monoclinic Ag₃Al₅Se₉ (P2₁/c) by r2SCAN+rVV10 → magnetic moment per atom 0.00 μB/atom
hexagonal Mn₂Os₃C (P-6m2) by r2SCAN meta-GGA → magnetic moment per atom 0.00 μB/atom
tetragonal BeH₂ (P-4m2) by r2SCAN meta-GGA → magnetic moment per atom 0.00 μB/atom
trigonal Au (P-3) by r2SCAN meta-GGA → magnetic moment per atom 0.00 μB/atom
LiNiF3 (R-3c) by r2SCAN meta-GGA → magnetic moment per atom 0.00 μB/atom
cubic Li₄MgZn₁₂Ga₁₂ (I-43m) by r2SCAN meta-GGA → magnetic moment per atom 0.00 μB/atom
tetragonal RbGaSnTe₄ (P4/nbm) by r2SCAN+rVV10 → magnetic moment per atom 0.00 μB/atom
NdClF2 (R-3m) by rev-vdW-DF2 (remark: 4f moments left out) → magnetic moment per atom 0.00 μB/atom